HSE06-D3(BJ)//r2SCAN+rVV10 run on Mo(cht)(CO)2*-decorated amorphous HfO2 (6.7 OH per nm²), made by Mo(cht)(CO)3 → Mo(cht)(CO)2* + CO, reaction Mo(cht)(CO)2* + H2 → MoH(CO)2(cht·H)*, supercell area of 1.19 nm² (remark: not checked against measurements; a barrierless path may exist; a lower path may exist; one patch of a glass that a learned potential made; the precursor's own reaction is doubtful; the reference surface relaxed to a lower form; the saddle may be that of another motion; the surface rearranged as it relaxed) finished: surface reaction barrier starting from the adsorbed state = 1.54 eV, ETS relative to the separated reactants = 1.41 eV
optB88-vdW//r2SCAN+rVV10 run on bare TiN(100), reaction Mo(cht)(CO)3 → C10H7MoO3* + H* (by C-H scission, on the surface's metal atoms; Mo(cht)(CO)3 = tricarbonyl(cycloheptatriene)molybdenum) at a full inhibitor layer of pyridine (bound by pyridine → C5H4N* + ½ H2; 4.5 per nm²), 1.78 nm² cell (remark: not checked against measurements; a higher saddle may lie on the way; its electronic state is in doubt) finished: surface reaction barrier starting from the adsorbed state = 3.27 eV